Computed values

Mo3Sc2Ge4 (Pnma, no. 62) / r²SCAN / zz component of the Sc electric-field-gradient tensor in its principal axis system -0.51 ×10²¹ V/m² / EFG asymmetry parameter η at the Sc site 0.54 / absolute value of eQV_zz/h at the scandium nucleus 2.72 MHz / highest Sc NQR frequency 0.564 MHz
IrCu2Ba2O6 (C2/m, no. 12), 193Ir Mössbauer parameters / r²SCAN / iridium isomer shift referenced to metallic iridium 0.08 mm/s